Computed values

YInBi2 in P4/mmm, (110) surface, 5.9 Å film / DFT (r2SCAN) / calculated band gap Eg: 0.00 eV